First-principles data

C6H12O4 (space group P2/c) was studied in r²SCAN+rVV10, where its distance to the next valence band equals 0.00 eV.
AgLa$_3$S$_7$Si (space group P6$_3$) was studied in DFT-r2SCAN, where its distance to the next valence band equals 0.00 eV.
Within r²SCAN+rVV10, C$_{22}$H$_{13}$BrO$_3$ (space group P-1) is found to have a distance to the next valence band of 0.04 eV.
Cd$_2$InLiS$_4$ (space group Cm) was studied in DFT-r2SCAN, where its distance to the next valence band equals 0.02 eV.
SrBi6V4O20 (space group P-1) was studied in DFT-r2SCAN, where its distance to the next valence band equals 0.17 eV.
α-Al$_2$O$_3$ was studied in DFT-r2SCAN, where its distance to the next valence band equals 0.00 eV.
Within DFT-r2SCAN, FrInO$_8$Se$_2$ (space group P-3) is found to have a distance to the next valence band of 0.00 eV.
Within r²SCAN+rVV10, LiBaTmTe3 (space group Cmcm) is found to have a distance to the next valence band of 0.00 eV.
C$_{14}$H$_{16}$O$_4$Se (space group C2/c) was studied in r²SCAN+rVV10, where its distance to the next valence band equals 0.00 eV.
cubic GeMg$_2$ was studied in DFT-r2SCAN, where its distance to the next valence band equals 0.00 eV.
Within DFT-r2SCAN, Ac$_2$KNpO$_8$ (space group P2/m) is found to have a distance to the next valence band of 0.37 eV.
C$_{32}$H$_{40}$N$_2$S$_2$ (space group P-1) was studied in r²SCAN+rVV10, where its distance to the next valence band equals 1.06 eV.